First-principles data

compound & space group & case & functional & remark & result \\
\hline
Sc$_{2}$CrN$_{3}$ & I4/mmm, #139 & - & DFT (PBEsol) & not the ground state & DOS near E$_{F}$ (about ±0.2 eV) 0.318 states/eV per atom; electron spin polarization in an energy window around E$_{F}$ 66.15 %; G$_{Hill}$ 166.8 GPa; Young's modulus (Voigt–Reuss–Hill average) 398.7 GPa; C$_{11}$ 452.3 GPa; C$_{12}$ 117.3 GPa \\
HfZr2Se3Te3 & Cm & - & PBEsol+SOC & - & DOS near E$_{F}$ (about ±0.2 eV) 0.239 states/eV per atom \\
TiHf$_{3}$Mo$_{2}$C$_{3}$ & P3m1, #156 & - & revTPSS & - & DOS near E$_{F}$ (about ±0.2 eV) 0.948 states/eV per atom \\
Ti$_{2}$Mo & P4/mmm, #123 & - & mBEEF & - & DOS near E$_{F}$ (about ±0.2 eV) 1.632 states/eV per atom \\
IrGa2 & Fm-3m & - & AM05+SOC & - & DOS near E$_{F}$ (about ±0.2 eV) 0.421 states/eV per atom; average Fermi velocity 8.400 10⁵ m/s \\
In4SSe & C2/m & -1% biaxial strain in the (001) plane & AM05 & - & DOS near E$_{F}$ (about ±0.2 eV) 0.296 states/eV per atom \\
AgInSe & Cmcm, #63 & - & BEEF-vdW & - & DOS near E$_{F}$ (about ±0.2 eV) 0.245 states/eV per atom \\
Zn$_{3}$Al & C2/m, #12 & (010)-plane biaxial strain: +2%, cell clamped out of plane & r2SCAN+D4 & - & DOS near E$_{F}$ (about ±0.2 eV) 0.279 states/eV per atom; average Fermi velocity 13.89 10⁵ m/s; average in-plane stress (tensile positive) 3.997 GPa \\